formula, space group, functional, C44 [GPa], Poisson's ratio (Voigt–Reuss–Hill average), "speed of sound (longitudinal, polycrystalline) [km s⁻¹]", isotropic aggregate VS [km s⁻¹], elastic-constant Debye temperature TD [K]
CuGeAsTe, #160, PET-OMAD-S (machine-learned potential), 21.24, 0.375, 3.789, 1.694, 196.3